LAK on r2SCAN geometries gives Zn2SnO4 (P4122) with Ti on 3.12% of the Zn sites (7.7×10²⁰ cm⁻³) (periodic array of neutral dopants, site beside 6 O, at the undoped r2SCAN lattice, no spin-orbit coupling) (remark: not checked against measurements) a Fermi level above the conduction band edge (undoped host with as many electrons in jellium) of 0.947 eV.
DFT-r2SCAN predicts that InSb (F-43m) at a substitutional Si doping level of 2.3×10²⁰ cm⁻³ (In-site dopant fraction x = 1.56%) (periodic array of neutral dopants, at the undoped r2SCAN+rVV10 lattice, no spin-orbit coupling) (remark: not checked against measurements; the band is ill-defined at some k-points; the sampled k-points may miss some valleys) has a Fermi level above the conduction band edge of 0.879 eV.